Crystal & System & Theory & Result \\
\hline
Ti(CH3NCH2)(N(CH3)2) adsorbed on Si/Ti-terminated C54-TiSi2(131) (axes a < b < c) & - & rev-vdW-DF2 & shortest bond from adsorbate Ti to surface Si 2.58 Å; shortest bond from adsorbate Ti to surface Ti 2.93 Å; shortest bond from adsorbate N to surface Ti 2.05 Å; Ti-C bond length within the adsorbate 2.12 Å; longest Ti-N bond length within the adsorbate 2.14 Å; longest C-N bond length within the adsorbate 1.48 Å \\
Ti(OMe)4 adsorbed on bare Si(100), with buckled dimers (p(2×2)) & coverage 0.85 per nm², intact & r²SCAN+rVV10 & shortest bond from adsorbate Ti to surface Si 2.91 Å; shortest bond from adsorbate O to surface Si 1.78 Å; largest change in Ti-O bond length on adsorption 0.282 Å; largest change in C-O bond length on adsorption 0.044 Å \\
surface-bound TiCl2 on (210)-oriented TiSi (silicon termination, axial lengths b < c < a) & - & rev-vdW-DF2 & shortest bond from adsorbate Ti to surface Si 2.42 Å; shortest bond from adsorbate Ti to surface Ti 2.86 Å; shortest bond from adsorbate Cl to surface Ti 2.53 Å; longest Ti-Cl bond length within the adsorbate 2.32 Å \\